Cs2AuBr in Cmcm by DFT (r2SCAN) => calculated band gap 1.08 eV
ordered Mg0.5Hg0.5S in P-4m2, under uniaxial strain of -2% in the [100] direction by DFT (r2SCAN) => calculated band gap 1.47 eV
In2Ga2N3As in Pmm2, under biaxial strain of +1.2% in the (010) plane by hybrid DFT (HSE06) => calculated band gap 0.00 eV
B2NP in P-4m2, at 4 GPa by PBE0 => calculated band gap 2.09 eV
Nb4GaC2P in P-6m2 by PBEsol+DMFT => calculated band gap 0.00 eV
Cd2Si2P3As in C2 by GW (G₀W₀@HSE06) => calculated band gap 1.99 eV
As4O2S2TeSe in Cm by r²SCAN+D3(BJ) => calculated band gap 1.01 eV
InAlBP3 in Cm by evGW0@r²SCAN => calculated band gap 1.53 eV